{"formula": "orthorhombic lanthanum ruthenium silicide La₂Ru₅Si₄", "sg": "Fmmm, No. 69", "xc": "r²SCAN", "lightness in the CIE L*a*b* color space": 75, "a* coordinate in CIELAB color space": -3, "CIELAB b*": 6, "chroma (C*_ab)": 7}
{"formula": "Sc6Ni16Ga7", "sg": "Fm-3m", "xc": "r²SCAN", "volume-normalized absorption cross section of a small nanosphere in water (400–700 nm) [μm²/μm³]": 19, "volume-normalized absorption cross section of a small nanosphere in water (700–1350 nm) [μm²/μm³]": 5.3}